DFT results

Q: What does r2SCAN with HSE06 band edges give for Sn3W on amorphous ZrO2 (remark: a learned potential made the glass; doubtful)?
A: The p-type Schottky barrier is 3.636 eV.

Task: estimate the r2SCAN+rVV10 with HSE06 band edges result for monolayer BiOBr in contact with Mo(110) (remark: this method failed a lab check: a barrier's change between two contacts, against spectra).
Answer: p-type Schottky barrier 3.746 eV

Q: What does r2SCAN with hybrid band edges give for amorphous BeSrO2 on 4H-SiC (remark: a learned potential made the glass)?
A: The valence band offset (barrier for holes) is 2.676 eV.

Task: estimate the r2SCAN with HSE06 band edges result for Mo3Sr on an amorphous HfSiO4 substrate (remark: a learned potential made the glass; doubtful).
Answer: p-type Schottky barrier 5.158 eV

Task: estimate the r2SCAN with HSE06 band edges result for crystalline MoYN2 on amorphous Al2O3 with 4.5 O/nm² between them (remark: a learned potential made the glass; doubtful).
Answer: p-type Schottky barrier 4.023 eV

Q: What does r2SCAN with HSE06 band edges give for Ba3Ti on an amorphous HfSiO4 substrate (remark: a learned potential made the glass; doubtful)?
A: The p-type Schottky barrier is 5.204 eV.

Task: estimate the r2SCAN with HSE06 band edges result for crystalline MoWC2 on an amorphous HfO2 substrate, with 2 O/nm² at the interface (remark: a learned potential made the glass; doubtful).
Answer: p-type Schottky barrier 3.147 eV

Q: What does r2SCAN with HSE06 band edges give for crystalline W on an amorphous Al2O3 substrate (remark: a learned potential made the glass; doubtful)?
A: The p-type Schottky barrier is 3.88 eV.

Task: estimate the r2SCAN with HSE06 band edges result for Os3Pd on an amorphous ZrO2 substrate (remark: a learned potential made the glass; doubtful).
Answer: p-type Schottky barrier 3.397 eV

Q: What does r2SCAN with HSE06 band edges give for Rh3Mn on an amorphous Al2O3 substrate (remark: a learned potential made the glass; doubtful)?
A: The p-type Schottky barrier is 3.763 eV.

Q: What does r2SCAN with HSE06 band edges give for crystalline W3TaC4 on an amorphous Al2O3 substrate, with 7 O/nm² at the interface (remark: a learned potential made the glass; doubtful)?
A: The p-type Schottky barrier is 3.824 eV.

Task: estimate the r2SCAN with hybrid band edges result for an amorphous Lu0.7Hf0.3O1.65/4H-SiC gate stack (remark: a learned potential made the glass).
Answer: valence band offset (barrier for holes) 2.171 eV

As measured, the interface of Si with Si3N4 (amorphous) has a valence band offset of 1.8 eV (in size).
Task: estimate the r2SCAN with dielectric-dependent hybrid r2SCAN band edges result for amorphous Si3N4 on Si(001) (remark: this method missed its lab check).
Answer: valence band offset (barrier for holes) 2.29 eV and internal photoemission barrier 2.52 eV

Task: estimate the r2SCAN with HSE06 band edges result for crystalline W3Ag on an amorphous ZrO2 substrate, with 4.5 O/nm² at the interface (remark: a learned potential made the glass; doubtful).
Answer: p-type Schottky barrier 3.422 eV

Q: What does r2SCAN with HSE06 band edges give for crystalline Ti3AlN4 on an amorphous Al2O3 substrate (remark: a learned potential made the glass; doubtful)?
A: The p-type Schottky barrier is 4.971 eV.

Task: estimate the r2SCAN with HSE06 band edges result for crystalline MoRu on amorphous HfSiO4 with 4.5 O/nm² between them (remark: a learned potential made the glass; doubtful).
Answer: p-type Schottky barrier 4.013 eV